1. Pd<sub>3</sub>AuP<sub>8</sub> (#148), neutral missing palladium atom (V<sub>Pd</sub>), 24-atom cell, chemical potentials of the pure elements: SevenNet-l3i5 (machine-learned potential) formation energy 3.10 eV
2. Cu2HgSiS4 (Pmn21), Zr substituting for Hg, 1 in 4: DFT-HSE06 mean distance from the doped site to its 4 nearest neighbours 2.507 Å, change in volume per atom 0.819 %
3. ferrous pyrophosphate (#12), (010)-oriented surface, thickness t = 8.0 Å: DFT-PBEsol (remark: doubtful: the cells may differ in a second way, such as a distortion that only some of them made, so their differences needn't come from the stated change) electron affinity 4.64 eV
4. GaAlN<sub>2</sub> (#29), (100)-oriented surface, thickness t = 8.2 Å: HSE06@PBE ionization energy 6.50 eV
5. CaSc<sub>4</sub>Zn<sub>5</sub> (#123), (101)-oriented surface, thickness t = 9.9 Å: HISS work function 3.51 eV
6. Co<sub>2</sub>NiCuAl<sub>4</sub> (#38), neutral missing copper atom (V<sub>Cu</sub>), 32-atom simulation cell: HSEsol density of states within about 0.4 eV of the Fermi level 0.280 states/eV per atom
7. HfZrB4 (P6/mmm), Na substituting for Zr, 1 in 4: DFT-r2SCAN substitution energy 4.42 eV
8. platinum, substitutional niobium atom (Nb<sub>Pt</sub>), 3.7% Nb substitution: DFT (LDA) density of states within about 0.4 eV of the Fermi level 1.302 states/eV per atom
9. SrPb3Ti4O12 (Amm2), Sb substituting for Pb (site 1 of 3), 1 in 6: DFT-HSE06 (remark: doubtful: the k-mesh, or the interpolation on it, may be too coarse) computed widest gap near the Fermi level 3.057 eV, net spin moment of the cell 0.003 μB, largest spin moment on one atom 0.001 μB
10. TiNi<sub>4</sub>P<sub>2</sub> (#136): SOGGA density of states within about 0.4 eV of the Fermi level 0.767 states/eV per atom
11. silicon phosphide, neutral missing silicon atom (V<sub>Si</sub>) in a sheet, phosphorus-rich, 64 atoms/cell: PET-OMAD-S (machine-learned potential) formation energy 1.25 eV
12. Pb<sub>4</sub>Sn<sub>4</sub>S<sub>2</sub>TeSe<sub>5</sub> (#6): DFT-r2SCAN (remark: doubtful: the gap is so narrow that the bands may be inverted) electron effective mass 0.18 electron masses
13. keithconnite (Pd<sub>20</sub>Te<sub>7</sub>), aluminum on the palladium site (Al<sub>Pd</sub>) (site 1 of 4), on 1 of 20 sublattice sites: DFT-HSE06 density of states within about 0.4 eV of the Fermi level 0.310 states/eV per atom
14. YRh<sub>2</sub>Zn<sub>4</sub> (#136), (100)-oriented surface, thickness t = 7.4 Å: DFT-PBEsol surface energy 1.67 J/m²
15. Cu<sub>3</sub>Al (#194): optB86b-vdW density of states within about 0.2 eV of the Fermi level 0.308 states/eV per atom
16. Sc<sub>4</sub>CNO<sub>2</sub> (#139), (100)-oriented surface, thickness t = 4.5 Å: vdW-DF-C09 (remark: doubtful: it includes the strain energy of another functional's geometry) surface energy 1.63 J/m²
17. CdSn<sub>2</sub>Te<sub>3</sub> (#139), germanium on the tin site (Ge<sub>Sn</sub>), on 1 of 10 sublattice sites: PET-OMAD-S (machine-learned potential) substitution energy 0.40 eV
18. Sc<sub>5</sub>Al<sub>3</sub> (#123): PET-OMAD-S (machine-learned potential) shear modulus (Hill average) 35.22 GPa, Young's modulus (Hill average) 89.12 GPa, elastic constant C11 105.3 GPa, elastic constant C12 22.64 GPa, elastic constant C13 59.78 GPa, elastic constant C33 76.03 GPa
19. Y<sub>3</sub>NiGa<sub>3</sub>Sn<sub>2</sub> (#157), neutral yttrium on the gallium site (Y<sub>Ga</sub>), 27-atom cell, chemical potentials of the pure elements: r2SCAN+SOC (remark: doubtful: it includes the strain energy of another functional's geometry) formation energy 0.54 eV
20. TiTaSn<sub>4</sub> (#140), zirconium on the tantalum site (Zr<sub>Ta</sub>), on 1 of 4 sublattice sites: rev-vdW-DF2 density of states within about 0.4 eV of the Fermi level 0.740 states/eV per atom
21. Ta<sub>4</sub>W<sub>4</sub>Mo<sub>3</sub> (#12): r2SCAN+rVV10 volume 16.3 Å³ per atom
22. BaV<sub>2</sub>F<sub>12</sub> (#1), atomically thin sheet, 2L: r2SCAN+D3(BJ) cleavage energy 0.15 J/m²
23. TiCu<sub>2</sub>Ga (#225): DFT (LDA) density of states within about 0.2 eV of the Fermi level 0.414 states/eV per atom, mean Fermi velocity 5.056 10⁵ m/s
24. Hf<sub>2</sub>GaN (#194): r2SCAN-L density of states within about 0.4 eV of the Fermi level 0.311 states/eV per atom
25. La3AuAl3Si2 (P-62m), (10-10) surface, 12.5 Å film: DFT-HSE06 density of states within about 0.2 eV of the Fermi level 0.315 states/eV per atom
26. Pt<sub>2</sub>Al<sub>3</sub> (#164), zirconium on the platinum site (Zr<sub>Pt</sub>), on 1 of 18 sublattice sites: OFR2 density of states within about 0.4 eV of the Fermi level 0.259 states/eV per atom
27. Pd<sub>7</sub>Cu<sub>5</sub>, (100)-oriented film, film thickness ca. 7 Å, Miller–Bravais indices {10-10} in the hexagonal parent, Zn substitution at the outermost Cu positions: DFT-HSE06 work function 4.86 eV
28. Ba<sub>2</sub>UNiO<sub>6</sub> (#225): DFT-PBEsol Poisson's ratio (Hill average) 0.310, longitudinal speed of sound in a polycrystal 5.085 km/s, transverse speed of sound in a polycrystal 2.668 km/s, elastic Debye temperature 368.2 K
29. Cs<sub>2</sub>CaCl<sub>2</sub>I<sub>2</sub> (#139): PBEsol+D3(BJ) bulk modulus 21 GPa
30. Hf<sub>2</sub>IrAl<sub>3</sub> (#194), (10-10)-oriented surface, thickness t = 13.5 Å: DFT-r2SCAN density of states within about 0.2 eV of the Fermi level 0.775 states/eV per atom
31. VFe2Zn3 (P4/mmm): DFT-r2SCAN volume 12.8 Å³ per atom
32. MgZrSn, (001)-oriented film, approximately 8 Å thick, indexed in the unit cell of the ordered structure: HISS computed band gap 0.00 eV